Calculated properties

[LAK on r2SCAN geometries] a-InGaZnO₄ at a low density of 5.53 g/cm³, O atom (bonded to 1 Ga and 3 Zn; 3.13 Å from the defect) at interstitial H (charge -1; as a hydroxyl; nearest metals Ga at 2.2 Å, Zn at 2.4 Å, In at 2.7 Å, Ga at 2.8 Å and Zn at 2.9 Å) (remark: such values missed their lab check; a learned potential made the glass; metals trap two of the electrons, and in HSE06 such forms are almost never as stable as charge +1; includes a lasting rearrangement of the glass; the sign means little, as η is near 1): ¹⁷O quadrupole coupling C_Q (eQV_zz/h) = 2.48 MHz